First-principles data

We ran ωB97M-V/SMD//B3LYP-D4 on the aqueous cleavage of the Si-O bond of Si(OH)3-OAl(OH)3⁻ (a cluster model of a silicate of Al) by water (helped by H3PO4) (with 3 extra explicit water molecules and 1 M etchant, via an associative route) (remark: this method missed its lab check; the metal has fewer neighbors than in many solids, so may react far more easily than its film; the metal may hold too few waters; forms with a further bridge, which can be much lower, were left out) and found that its contribution of the gas-phase electronic energy to Δ‡G at T = 25 °C is 18.5 kJ mol⁻¹, its implicit solvation term in ΔG‡ (25 °C) is 49.3 kJ mol⁻¹, its ZPE contribution to ΔG‡ at 25 °C is 0.7 kJ mol⁻¹, its thermal enthalpy component of the free energy barrier at 25 °C is -4.8 kJ mol⁻¹ and its entropic contribution (−TΔS‡) to the Gibbs free energy of activation at 25 °C is 9.4 kJ mol⁻¹.
We ran ωB97M-V/SMD//B3LYP-D4 on the aqueous oxidation of the Si-Si bond of SiH2(NH2)-SiH3 (a cluster model of silicon-rich nitride) by HO2⁻ (3 more waters included explicitly, 1 mol dm⁻³ etchant, oxidation proceeds stepwise) (remark: this method missed its lab check; probably overstates the barrier, as another protonated group would leave first) and found that its contribution of the gas-phase electronic energy to Δ‡G at T = 25 °C is -51.2 kJ mol⁻¹, its implicit solvation term in ΔG‡ (25 °C) is 96.7 kJ mol⁻¹, its ZPE contribution to ΔG‡ at 25 °C is -2.6 kJ mol⁻¹, its thermal enthalpy component of the free energy barrier at 25 °C is -3.6 kJ mol⁻¹ and its entropic contribution (−TΔS‡) to the Gibbs free energy of activation at 25 °C is 9.0 kJ mol⁻¹.
We ran ωB97M-V/SMD//B3LYP-D4 on the aqueous cleavage of the Si-O bond of Si(OH)3-OGe(OH)3 (a cluster model of SiGe's oxide) by HO2⁻ (keeping its O-O bond) (with 3 extra explicit water molecules and 1 M etchant, via an associative route) (remark: this method missed its lab check) and found that its contribution of the gas-phase electronic energy to Δ‡G at T = 25 °C is 46.1 kJ mol⁻¹, its implicit solvation term in ΔG‡ (25 °C) is 5.5 kJ mol⁻¹, its ZPE contribution to ΔG‡ at 25 °C is 0.1 kJ mol⁻¹, its thermal enthalpy component of the free energy barrier at 25 °C is -2.2 kJ mol⁻¹ and its entropic contribution (−TΔS‡) to the Gibbs free energy of activation at 25 °C is 5.2 kJ mol⁻¹.
We ran ωB97M-V/SMD//B3LYP-D4 on the aqueous cleavage of the Mo-O bond of MoO2(OH)-OMoO2OH (a cluster model of MoO3) by HCl (3 further explicit waters, etchant at 1 mol/L, its parts already together, a path on which the metal first binds the new group) (remark: this method missed its lab check; the metal has fewer neighbors than in many solids, so may react far more easily than its film; the metal may hold too few waters; ωB97M-V's barriers on metals are below measured ones; forms with a further bridge, which can be much lower, were left out) and found that its contribution of the gas-phase electronic energy to Δ‡G at T = 25 °C is 40.5 kJ mol⁻¹, its implicit solvation term in ΔG‡ (25 °C) is 5.3 kJ mol⁻¹, its ZPE contribution to ΔG‡ at 25 °C is -6.1 kJ mol⁻¹, its thermal enthalpy component of the free energy barrier at 25 °C is -1.6 kJ mol⁻¹ and its entropic contribution (−TΔS‡) to the Gibbs free energy of activation at 25 °C is 2.6 kJ mol⁻¹.